Simulation summary

AlZn4 (01-12) surface (R-3m) by r²SCAN => electron work function 4.20 eV
Ir3Ru4 (10-14) surface (R-3m) by r²SCAN => electron work function 5.05 eV
La5RuTe4 (I4/m), (110) surface by r²SCAN => electron work function 3.15 eV
Sc2Ge (013) surface (Pnma) by r2SCAN+rVV10 => electron work function 3.62 eV
InPdY2 (111) surface (Fm-3m) by r²SCAN => electron work function 3.08 eV
Al6MoZr (112) surface (P4/mmm) by r2SCAN+rVV10 => electron work function 4.15 eV
Ti2Se (010) surface (Pnnm) by r2SCAN+rVV10 => electron work function 4.05 eV
Cu2MgCa2 (110) surface (C2/c) by r²SCAN => electron work function 2.79 eV